{"formula": "monoclinic Ti2NbV2Fe", "sg": "C2/m, monoclinic", "xc": "HSE", "theoretical band gap Eg [eV]": 0.00}